Compound	Symmetry	Case	Method	Result	expt.
cubic Bi₃Ba₄LiO₁₂	Im3̄m, cubic	+2% uniaxial strain along [111]	r2SCAN	calculated Eg^dir 0.927 eV	-
Mg2CdZnS4	Cm	-	HSE06	calculated Eg^dir 3.251 eV	-
tetragonal AlGaSc₂N₄	I4̄, tetragonal	-3% uniaxial strain along [110]	HSE06	calculated Eg^dir 4.039 eV	-
CuAu-ordered InCuS₂	P4̄m2, tetragonal	-1.6% biaxial strain in the (001) plane	GW (G0W0 from HSE06)	calculated Eg^dir 1.050 eV; median energy of optical transitions 5.707 eV	unstrained InCuS2 (chalcopyrite, I-42d): band gap = 1.53 eV
monoclinic Sc₃LaAs₄S₄	Pm, monoclinic	-	HSE06	calculated Eg^dir 0.914 eV	-
monoclinic C₄H₈Cl₂N₈Zn	P2₁/c, monoclinic	at 1.5 GPa	r²SCAN-L	calculated Eg^dir 4.553 eV	-
monoclinic C₆Br₆	P2₁/c, monoclinic	+0.75% biaxial strain in the (100) plane	r²SCAN+D3(BJ)-ATM+SOC	calculated Eg^dir 2.808 eV	-
γ-Ta₂Ba₄O₉	P6₃/m, hexagonal	at 4 GPa	HSE06	calculated Eg^dir 5.375 eV	-